Simulation summary

Q: What does HSE give for an arsenic atom occupying a nitrogen lattice site complexed with an iron atom occupying a gallium lattice site in wurtzite gallium nitride (charge -1, spin 2, about C1 symmetry, nucleus: Ga with 4 N at 1.91 to 1.96 Å, 3.15 Å from the atom with the most spin, mean of 2 alike) (remark: the isotropic part lacks core polarization)?
A: The smallest-magnitude principal value of the ⁶⁹Ga hyperfine tensor is 12.7 MHz, the middle principal value of A(⁶⁹Ga) by magnitude is 13.4 MHz and the gallium-69 hyperfine parameter along the principal axis of strongest coupling is 15.6 MHz.

Q: What does HSE give for Ga on Zr's site next to Si on Zr's site in monoclinic ZrO2 [P21/c] (charge 0, spin 1/2, about C1 symmetry, nucleus: Ga with 6 O at 1.92 to 2.10 Å, part of the defect, 4.93 Å from the atom with the most spin) (remark: a lower, rearranged state exists; the isotropic part lacks core polarization)?
A: The smallest-magnitude principal value of the ⁶⁹Ga hyperfine tensor is 0.03 MHz, the middle principal value of A(⁶⁹Ga) by magnitude is -0.07 MHz and the gallium-69 hyperfine parameter along the principal axis of strongest coupling is 0.73 MHz.

Q: What does HSE give for Ge on Ga's site next to Ti on Ga's site in beta-Ga2O3 [C2/m] (charge +1, spin 1/2, on the Ga site with 4 O at a mean 1.84 Å and the Ga site with 6 O at a mean 2.00 Å, about C1 symmetry, nucleus: Ga with 4 O at 1.83 to 1.87 Å, 3.45 Å from the atom with the most spin) (remark: rough, as it's sensitive to the k-mesh; the isotropic part lacks core polarization)?
A: The smallest-magnitude principal value of the ⁶⁹Ga hyperfine tensor is 14.4 MHz, the middle principal value of A(⁶⁹Ga) by magnitude is 14.7 MHz and the gallium-69 hyperfine parameter along the principal axis of strongest coupling is 16.8 MHz.

Task: estimate the HSE result for a zinc atom occupying a gallium lattice site complexed with a phosphorus vacancy in 3C-gallium phosphide (charge +1, spin 1/2, about C3v symmetry, nucleus: Ga with 4 P at 2.36 to 2.39 Å, 3.68 Å from the atom with the most spin, mean of 6 alike) (remark: this charge is never the stable one; the isotropic part lacks core polarization).
Answer: smallest-magnitude principal value of the ⁶⁹Ga hyperfine tensor 29.2 MHz, middle principal value of A(⁶⁹Ga) by magnitude 29.8 MHz and gallium-69 hyperfine parameter along the principal axis of strongest coupling 34.7 MHz

Q: What does HSE give for Ga on Al's site next to a vacancy of O in α-Al2O3 [R-3c] (charge -1, spin 1/2, about C1 symmetry, nucleus: Ga with 3 O at 1.99 to 2.21 Å, part of the defect and with the most spin) (remark: the isotropic part lacks core polarization)?
A: The smallest-magnitude principal value of the ⁶⁹Ga hyperfine tensor is 496 MHz, the middle principal value of A(⁶⁹Ga) by magnitude is 517 MHz and the gallium-69 hyperfine parameter along the principal axis of strongest coupling is 848 MHz.

Q: What does HSE give for F on C's site next to Ga on Si's site in 4H-SiC [P63mc] (4H polytype, charge +1, spin 1/2, on the hexagonal site of Si and the quasi-cubic site of C, about C1 symmetry, nucleus: Ga with 3 C at 1.94 to 1.95 Å, part of the defect, 3.44 Å from the atom with the most spin) (remark: this charge is never the stable one; the isotropic part lacks core polarization)?
A: The smallest-magnitude principal value of the ⁶⁹Ga hyperfine tensor is 20.0 MHz, the middle principal value of A(⁶⁹Ga) by magnitude is 21.1 MHz and the gallium-69 hyperfine parameter along the principal axis of strongest coupling is 74.0 MHz.

Q: What does HSE give for a boron atom occupying a gallium lattice site complexed with gallium on the arsenic site in zincblende gallium arsenide [No. 216] (charge +1, spin 1/2, about Cs symmetry, nucleus: Ga with 3 As at 2.44 to 2.47 Å and 1 Ga at 2.57 Å, 2.57 Å from the atom with the most spin, mean of 2 alike) (remark: probably depends on the cell's size; the isotropic part lacks core polarization)?
A: The smallest-magnitude principal value of the ⁶⁹Ga hyperfine tensor is 221 MHz, the middle principal value of A(⁶⁹Ga) by magnitude is 225 MHz and the gallium-69 hyperfine parameter along the principal axis of strongest coupling is 352 MHz.

Q: What does HSE give for a carbon atom occupying an oxygen lattice site complexed with a gallium atom occupying an indium lattice site in bixbyite indium oxide [No. 206] (charge +3, spin 1/2, on the In site with 6 O at a mean 2.19 Å, about C1 symmetry, nucleus: Ga with 3 O at 1.85 to 1.86 Å and 1 C at 1.91 Å, part of the defect, 3.31 Å from the atom with the most spin) (remark: probably depends on the cell's size; the isotropic part lacks core polarization)?
A: The smallest-magnitude principal value of the ⁶⁹Ga hyperfine tensor is 0.79 MHz, the middle principal value of A(⁶⁹Ga) by magnitude is 2.45 MHz and the gallium-69 hyperfine parameter along the principal axis of strongest coupling is 15.9 MHz.